* CdSiTe3 in I-42d: r²SCAN+rVV10 cell volume per atom 33.5 Å^3/atom
* Pb5Ir3O14 in R-3m: DFT (r2SCAN) cell volume per atom 13.1 Å^3/atom